{"formula": "single Y interstitial in amorphous SiOₓ, x = 1.5", "case": "in the +1 charge state, mean over the most stable site of each cell", "xc": "DFT (r2SCAN)", "remark": "the glass is a bond-switching model", "net spin moment [μB]": 0.0}
{"formula": "As on Ga's site with added H near the interface of Al2O3 on cation-terminated In0.5Ga0.5As(001)", "case": "9.3 Å inside In0.5Ga0.5As from interface 2, where its bottom cation-terminated (001) surface meets Al2O3", "xc": "hybrid DFT (HSE06)", "remark": "one site in one model", "net spin moment (charge state -1) [μB]": 0.00}
{"formula": "substitutional tin (Sn_Ga) near the interface in an amorphous HfO2-on-InGa3Zn2O8 stack, both layers amorphous", "case": "interface 2, depth 0.4 Å into a-InGa3Zn2O8, 4 oxygen neighbors", "xc": "hybrid DFT (HSE06)", "remark": "one site in one model", "net spin moment (charge state +1) [μB]": 0.00, "length of the Sn atom's shortest bond, to O (charge state +1) [Å]": 1.961, "intrinsic atomic orbital (IAO) charge of the Sn atom (charge state +1) [e]": 1.74}
{"formula": "C interstitial near the 4H-SiC(11-20)/nitrided SiO2 interface", "case": "in 4H-SiC at 7.3 Å from interface 2, charge-dependent bonding: 1 C + 2 Si (+2), 1 C + 3 Si (-2)", "xc": "hybrid DFT (HSE06)", "remark": "one site in one model", "net spin moment (charge state +1) [μB]": 1, "length of the C atom's shortest bond, to C (charge state +1) [Å]": 1.303, "intrinsic atomic orbital (IAO) charge of the C atom (charge state +1) [e]": -0.52, "largest Hirshfeld spin of one atom, on C (charge state +1) [μB]": 0.38}
{"formula": "near-interface Si DB (three Si back bonds) with extra F in HfSiO4/Si(001)", "case": "0.7 Å into the silicon from its upper (001) interface with HfSiO4 (interface 1)", "xc": "hybrid DFT (HSE06)", "remark": "one site in one model", "net spin moment (charge state 0) [μB]": 0.00, "length of the F atom's shortest bond, to Si (charge state 0) [Å]": 1.599, "intrinsic atomic orbital (IAO) charge of the F atom (charge state 0) [e]": -0.53}
{"formula": "one NO molecule on free-standing monolayer 1H-MoS2 with a vacancy of one Mo and all its six S neighbours", "case": "in its physisorption well", "xc": "rev-vdW-DF2 on r2SCAN+rVV10 geometries", "remark": "the molecule can also react with the sheet", "net spin moment [μB]": 5}
{"formula": "O_i in the interfacial region of Al2O3 on Si(001)", "case": "0.5 Å into the amorphous Al2O3 from interface 2, the lower (001) face of Si against Al2O3, bonded to 2 Si at charge 0, bonded to 3 Al at charge -2", "xc": "hybrid DFT (HSE06)", "remark": "one site in one model; the defect moves or rebonds away from this site; its depth differs with its charge", "net spin moment (charge state -2) [μB]": 0.00, "length of the O atom's shortest bond, to Al (charge state -2) [Å]": 1.747, "intrinsic atomic orbital (IAO) charge of the O atom (charge state -2) [e]": -0.93}
{"formula": "single Rh interstitial in amorphous SiOₓ, x = 1.5", "case": "q = 0 e, averaged over the simulation cells", "xc": "DFT (r2SCAN)", "remark": "the glass is a bond-switching model", "net spin moment (at the start of migration) [μB]": 1, "distance from Rh to its nearest atom (at the start of migration) [Å]": 2.16, "strain energy of the glass (at the start of migration) [eV]": 4.04}
{"formula": "H_i in the interface region of HfO2 on Ga-terminated GaAs(001)", "case": "2.5 Å into the GaAs from interface 2, the lower cation-terminated (001) face of GaAs against HfO2, bonded to 1 As at charge +1, bonded to 1 Ga at charge -1", "xc": "hybrid DFT (HSE06)", "remark": "one site in one model; its depth differs with its charge", "net spin moment (charge state -1) [μB]": 0.00, "length of the H atom's shortest bond, to Ga (charge state -1) [Å]": 1.664, "intrinsic atomic orbital (IAO) charge of the H atom (charge state -1) [e]": -0.19}
{"formula": "O_i near the Al2O3/Al0.25Ga0.75N(0001) interface", "case": "5.4 Å into the Al0.25Ga0.75N from interface 2, the N face, (000-1), of Al0.25Ga0.75N against Al2O3, bonded to 2 Al + 2 Ga at charge +2, bonded to 2 Al + 1 N at charge 0", "xc": "hybrid DFT (HSE06)", "remark": "one site in one model; the defect moves or rebonds away from this site", "net spin moment (charge state +2) [μB]": 2, "length of the O atom's shortest bond, to Al (charge state +2) [Å]": 1.859, "intrinsic atomic orbital (IAO) charge of the O atom (charge state +2) [e]": -0.78, "largest Hirshfeld spin of one atom, on N (charge state +2) [μB]": 0.81}
{"formula": "a Ga vacancy with added 2 H near the interface of Al2SiO5 on GaN(0001)", "case": "3.5 Å into the GaN from interface 1, the Ga face, (0001), of GaN against Al2SiO5", "xc": "hybrid DFT (HSE06)", "remark": "one site in one model", "net spin moment (charge state +2) [μB]": 1, "largest Hirshfeld spin of one atom, on N (charge state +2) [μB]": 0.42}
{"formula": "C on O's site with added H near the interface of amorphous Al2O3 on β-Ga2O3(-201)", "case": "3.4 Å from interface 1 on the β-Ga2O3 side", "xc": "hybrid DFT (HSE06)", "remark": "one site in one model", "net spin moment (charge state +2) [μB]": 1, "largest Hirshfeld spin of one atom, on C (charge state +2) [μB]": 0.51}
{"formula": "one F atom on free-standing monolayer h-BN with a Stone-Wales defect", "case": "the relaxed defect's two sides differ, and one is called the upper, where it lands from above", "xc": "RPBE-D3(0) on r2SCAN+rVV10 geometries", "remark": "the atom heals the defect", "net spin moment [μB]": 1}
{"formula": "C_Si–H complex near the Si(001)/Si3N4 interface", "case": "in the silicon, 3.8 Å away from interface 1", "xc": "hybrid DFT (HSE06)", "remark": "one site in one model", "net spin moment (charge state 0) [μB]": 1, "largest Hirshfeld spin of one atom, on Si (charge state 0) [μB]": 0.23}
{"formula": "Se substituted for the threefold-coordinated N of a dangling bond backed by three Ga, near the interface of SiO2 with the polar faces of GaN", "case": "depth 1.1 Å in the GaN, N-polar (000-1) face against SiO2, interface 2", "xc": "hybrid DFT (HSE06)", "remark": "one site in one model", "net spin moment (charge state +1) [μB]": 1, "length of the Se atom's shortest bond, to Ga (charge state +1) [Å]": 2.362, "intrinsic atomic orbital (IAO) charge of the Se atom (charge state +1) [e]": 0.23, "largest Hirshfeld spin of one atom, on Se (charge state +1) [μB]": 0.38}
{"formula": "V_O near the GeO2/Ge(001) interface", "case": "interface 1, depth 2.7 Å into a-GeO2, 2 germanium neighbors", "xc": "hybrid DFT (HSE06)", "remark": "one site in one model; the carrier is trapped on other atoms nearby; its rebonding leaves an atom further out short of a bond; a charge may be bound only by the small cell", "net spin moment (charge state -1) [μB]": 1, "shortest distance across the vacancy, Ge-Ge (charge state -1) [Å]": 4.99, "largest Hirshfeld spin of one atom, on Ge (charge state -1) [μB]": 0.50}